DFT results

When vacancy-assisted Bi migration in hexagonal NbB2 (P6/mmm, hexagonal) (Nb-site substitutional–vacancy pair, vacancy also on the Nb site) is calculated with PBEsol on r²SCAN geometries (remark: the same calculation in r2SCAN missed its lab check), the activation energy of diffusion at a fixed vacancy concentration is 5.69 eV.